{"formula": "hexagonal GaS (gallium(II) sulfide)", "sg": "P6_3/mmc, No. 194", "case": "isostructural with β-GaS, [0001] tensile strain under uniaxial stress conditions", "xc": "r²SCAN+rVV10", "remark": "the structure may change to another form before the highest stress", "length of the most stretched Ga–Ga bond at 10% tensile strain [angstrom]": 2.448, "length of the most stretched Ga–Ga bond at 12.5% tensile strain [angstrom]": 2.446}